tantalum diboride (101̄1) (P6/mmm) on top of gallium phosphide (110) (F4̄3m) | r2SCAN+rVV10 (remark: this method failed a lab check: work of separation) | work of separation: 1.44 J/m²